PBEsol predicts that K-site Sr in K-Bi compound KBi$_2$ (#141) (under +3.6% of biaxial strain in the (001) plane, 1 in 8) (remark: doubtful) has a substitution energy of -0.6 eV.
HSE06@PBE gives Si-site Al (site 3 of 4) in silica (SiO$_2$) (#1) (1 in 16) a theoretical largest spacing between adjacent energy levels near the Fermi level of 6.227 eV, a theoretical E$_{gap}$ (HOMO-LUMO) of 1.096 eV, a net μ$_{spin}$ per cell of 1 μB and a largest single-site spin moment (m$_{max}$) of 0.203 μB. Measurements on undoped SiO2 (phase not stated) find a band gap of 9.0 eV (300 K).
LDA predicts that the (10-10) surface of NiAs-type SnCu (3.5 Å film) has an electronic DOS in a window of about ±0.2 eV centered on the Fermi energy of 0.501 states/eV per atom.
HSE06@PBE predicts that In$_2$AlGaO$_6$ (indium aluminum gallium oxide) (#146) has a theoretical energy band gap of 3.7 eV.